Calculated properties

We ran SevenNet-0 (machine-learned potential) on TaSn2LaO6 (space group R-3) and found that its second-order elastic constant C11 is 96.62 GPa, its second-order elastic constant C12 is 93.98 GPa, its second-order elastic constant C13 is 34.69 GPa, its second-order elastic constant C33 is 90.84 GPa and its second-order elastic constant C44 is 38.82 GPa.

When Zn3SiO2F6 (space group P-3m1) is calculated with SCAN+rVV10, the volume is 11.9 A^3/atom.

When CuAgBa2Te2F2 (space group P-4m2) is calculated with r²SCAN, the effective mass of electrons is 0.34 mₑ.

We ran PET-MAD-S 1.6+D3(BJ) (machine-learned potential) on C8H7NO2 (space group P21) (at 1 GPa) and found that its lowest Γ-point phonon frequency excluding acoustic modes (imaginary reported as negative) is 55.77 cm-1.

We ran r2SCAN+rVV10 on TiS2 (space group R-3m) and found that its cell parameter a is 3.410 Å, its c is 18.91 Å, its ρ is 2.930 g/cc and its mean NN distance is 2.419 Å. Experimentally, TiS2 (P-3m1) has a density of 3.22 g/cm³ (approximate).

When Al3Ru4Nb (space group I4/mmm) is calculated with vdW-DF, the density of electronic states g(E) within roughly 0.4 eV on either side of the Fermi level is 0.520 states/eV per atom.

We ran PET-OMat-S (machine-learned potential) on GaAlAg2Te4 (space group Pc) and found that its formation energy is -0.33 eV per atom.

We ran r²SCAN on Pt4Mg2B (space group Cmmm) (at 3 GPa) and found that its first-shell B bond distance (max.) is 2.092 Å and its (V − V0)/V0 is -1.653 %.

We ran PBEsol on Ag3Ca4Ge (space group R-3m) (+1.6% axial strain in the [11-20] direction) and found that its density of electronic states g(E) within roughly 0.2 eV on either side of the Fermi level is 0.429 states/eV per atom, its total energy per atom referenced to zero strain is 1.173 meV per atom and its axial stress under uniaxial loading (tensile positive) is 1.065 GPa.

We ran PBEsol on Ti6SnBi2 (space group P-62m) and found that its computed electronic band gap is 0.00 eV.

We ran LDA on cubic perovskite BaNbO3 (space group Pm-3m) (at 2 GPa) and found that its density of electronic states g(E) within roughly 0.2 eV on either side of the Fermi level is 0.231 states/eV per atom, its arithmetic mean of the Voigt and Reuss shear moduli is 113.5 GPa, its Young's modulus (Voigt–Reuss–Hill average) is 289.2 GPa, its second-order elastic constant C11 is 417.8 GPa, its second-order elastic constant C12 is 110.4 GPa and its second-order elastic constant C44 is 92.56 GPa.

We ran optB86b-vdW on Ta4RhSi (space group I422) and found that its volume is 16.6 A^3/atom.